Calculated properties

| formula | space group | case | method | remark | result |
|---|---|---|---|---|---|
| rhombohedral MgHfAs2 | R-3m | (11-20) facet, 7.6-Å-thick slab | HSE06 hybrid DFT | - | ionization potential 4.79 eV |
| orthorhombic ordered InP0.2As0.4Sb0.4 | Imm2 | (100) facet, 6.6-Å-thick slab | r2SCAN meta-GGA | - | mean distance to the nearest neighbour 2.642 Å; distance between the film's outermost nuclei 5.108 Å; shortest distance between two atoms 2.525 Å |
| orthorhombic BaAl2S2Se2 | Cccm | neutral vacancy on the Se sublattice, 42-atom cell, μ_i = μ_i(pure element) | r2SCAN+rVV10 | doubtful: it includes the strain energy of another functional's geometry | formation energy 3.74 eV |
| rhombohedral Pb2CdSnSe4 | R3m | (11-20) facet, 8.4-Å-thick slab | SG4 | doubtful: it includes the strain energy of another functional's geometry | surface energy 0.31 J/m² |
| tetragonal CuAsO4 | I41md | (110) facet, 6.7-Å-thick slab | v2-sregTM | - | ionization potential 7.72 eV |
| rhombohedral ordered ZnSe0.6Te0.4 | R3m | neutral vacancy on the Zn sublattice (site 5 of 5), 40-atom cell, μ_i = μ_i(pure element) | HSE06 hybrid DFT | doubtful: it includes the strain energy of another functional's geometry | formation energy 3.68 eV |
| cubic Rh2NiAl | Fm-3m | (110) facet, 4.2-Å-thick slab | PET-OMat-S (machine-learned potential) | - | surface energy 1.90 J/m² |
| rhombohedral TaNi3 | R-3m | (0001) facet, 6.4-Å-thick slab | PET-OMat-S (machine-learned potential) | - | surface energy 2.10 J/m² |